First-principles data

crystal  space group  theory  remark  K/G  P-wave velocity VP [km s⁻¹]  transverse sound velocity [km s⁻¹]  average speed of sound [km s⁻¹]  θD [K]  κ_min [W/m·K]
tetragonal Ta₅FeRu₄  P4/mmm  r2SCAN  metallic, and in good metals electrons carry most of the heat  2.77  5.04  2.49  2.79  333  0.89
monoclinic ZnGa₂Te₂S₂  C2  r2SCAN+rVV10  -  1.74  4.03  2.30  2.55  259  0.55